Computed values

Calculations on B5P2AsBi2 (space group P1, no. 1) with PBEsol (remark: doubtful) yield a mean electronic relative permittivity of 12.80 and a long-wavelength refractive index (mean over directions) of 3.578.
With HLE16, we obtain for Sr2P2O7 (space group C2/m) a mean electronic relative permittivity of 2.364 and a long-wavelength refractive index (mean over directions) of 1.537.
Calculations on AgBO2 (space group I-42d) with LDA yield a mean electronic relative permittivity of 4.884 and a long-wavelength refractive index (mean over directions) of 2.210.
With PBEsol, we obtain for Mg2Cd2S2TeSe (space group Pm, no. 6) (remark: doubtful) a mean electronic relative permittivity of 5.809 and a long-wavelength refractive index (mean over directions) of 2.410.
With PBEsol, we obtain for Al4Sb3P (space group P-43m, no. 215) (remark: doubtful) a mean electronic relative permittivity of 11.35 and a long-wavelength refractive index (mean over directions) of 3.369.
With PBEsol, we obtain for LuScCF2 (space group C2/m, no. 12) (remark: doubtful) a mean electronic relative permittivity of 7.506 and a long-wavelength refractive index (mean over directions) of 2.740.
With PBEsol, we obtain for K2NaYCl6 (space group R-3, no. 148) a mean electronic relative permittivity of 2.671, a long-wavelength refractive index (mean over directions) of 1.634 and a birefringence (extraordinary less ordinary index) of 0.016.
Calculations on Sn2HgO2Cl2 (space group C2/m, no. 12) with PBEsol yield a mean electronic relative permittivity of 5.776 and a long-wavelength refractive index (mean over directions) of 2.403.
Calculations on Sn2HfSiO6 (space group R3, no. 146) with LDA yield a mean electronic relative permittivity of 4.641, a long-wavelength refractive index (mean over directions) of 2.154 and a birefringence (extraordinary less ordinary index) of -0.082.
With SOGGA, we obtain for La2S2Po (space group P-3m1, no. 164) a mean electronic relative permittivity of 8.430 and a long-wavelength refractive index (mean over directions) of 2.903.
Calculations on BaSrMgS2I2 (space group I4mm, no. 107) with N12 yield a mean electronic relative permittivity of 4.690, a long-wavelength refractive index (mean over directions) of 2.166 and a birefringence (extraordinary less ordinary index) of 0.025.
With PBEsol, we obtain for RbCdInI4Br2 (space group C2) a mean electronic relative permittivity of 3.881 and a long-wavelength refractive index (mean over directions) of 1.970.
Calculations on Al3GaSi2O10 (space group Cm, no. 8) with PBEsol yield a mean electronic relative permittivity of 3.293 and a long-wavelength refractive index (mean over directions) of 1.815.
Calculations on B4AsP3 (space group P-43m) with PBEsol (remark: doubtful) yield a mean electronic relative permittivity of 9.541 and a long-wavelength refractive index (mean over directions) of 3.089.
With PBEsol, we obtain for Ba2H2BrCl3 (space group Pm, no. 6) a mean electronic relative permittivity of 3.247 and a long-wavelength refractive index (mean over directions) of 1.802.
Calculations on Ge3Si3N8 (space group Cc) with PBEsol yield a mean electronic relative permittivity of 4.723 and a long-wavelength refractive index (mean over directions) of 2.173.